First-principles data

an extra Ir atom in amorphous SiOₓ with x = 1.5 (charge +2, Fermi level at mid-gap, mean over cells' lowest sites) was studied in PBEsol on r2SCAN geometries (remark: not checked against measurements; the glass is a bond-switching model; the glass settled further in some cells), where its solution energy with bulk iridium as the reference state equals 4.22 eV and its solution energy relative to a free Ir atom equals -4.15 eV.